Crystal; Space group; Method; Remark; Result
Zn3Ca; Pnma, orthorhombic; r²SCAN; -; E_f -0.27 eV per atom
MoCaSiO5; C2/c, monoclinic; HSE; -; calculated band-gap energy 1.18 eV
Y2H2S; P-3m1, trigonal; r²SCAN; -; "PDOS(E_F) of yttrium 4d orbitals per eV per atom of Y 0.32; PDOS(E_F) of hydrogen 1s orbitals per eV per atom of H 0.004; PDOS(E_F) of sulfur 3p orbitals per eV per atom of S 0.024"
Au2AgRhLa4; R-3m, rhombohedral; r²SCAN; -; "closest La–Rh contact distance 2.97 Å; closest La–Au contact distance 3.12 Å; closest La–Ag contact distance 3.32 Å"
VCuS2; P63/mmc, hexagonal; r²SCAN; With all its spins parallel, the crystal lies 31 meV per spin above this order in r2SCAN, which is far less than in the model. So its spins don't follow the model, and none of these values can be relied on; "antiferromagnetic ordering temperature 123 K; magnetic ordering temperature in the mean-field approximation 425 K; Curie–Weiss temperature -1480 K; spin wave (SW) bandwidth W_SW 535 meV; speed of the fastest magnons 240 km s⁻¹"
Pd2PTe2; P63/mmc, hexagonal; r2SCAN+rVV10; -; "CIELAB lightness L* 86; a* coordinate in CIELAB color space -3; yellowness (b*) 5; C* (CIELAB color) 6"
Co12TmB6; R-3m, rhombohedral; r²SCAN; -; "PDOS(E_F) of thulium 5d orbitals per eV per atom of Tm 0.25; PDOS(E_F) of cobalt 3d orbitals per eV per atom of Co 0.78; PDOS(E_F) of boron 2p orbitals per eV per atom of B 0.16"
Ir3MnLa2Si4; P-4m2, tetragonal; r²SCAN; -; "average partial charge on lanthanum by Bader partitioning 1.59 e; average partial charge on manganese by Bader partitioning 0.50 e; average partial charge on iridium by Bader partitioning -1.86 e; average partial charge on silicon by Bader partitioning 0.48 e"